Computed values

When substitutional Si on an Hf site near the amorphous HfO2/amorphous InGaZn4O7 interface (a-HfO2 side, 2.5 Å from interface 1, site with 7 O nearest neighbors) is calculated with TASK (remark: one site in one model; a metastable level in HSE06; includes a wider rearrangement of the stack; involves a charge at which the stack's own anions bond to each other; not converged with the cell's size; the same calculation in HSE06 missed its lab check), the defect level (+2/+1) above E_V of a-InGaZn4O7 is 0.54 eV.